Simulation summary

Formula & Symmetry & Case & Functional & Expansion normal to the fault [Å] & Step in an electron's potential energy across the fault (going towards the cation face) [eV] \\
\hline
boron nitride (BN) & F$\bar{4}$3m, cubic & coherent twin boundary on (111), rotation-type twin, compressed by 3% perpendicular to the fault plane, constant-stress enthalpy including the work term & DFT-r2SCAN & 0.021 & 0.042 \\